According to PBEsol, gold at the cadmium position in cubic NiCd3 (space group Pm-3m, no. 221) (Au doping level: 8.33%) has a lattice constant a of 4.080 angstrom, a mean dopant–neighbour distance over the 12 closest atoms of 2.871 angstrom and a change in average atomic volume of -1.080 %.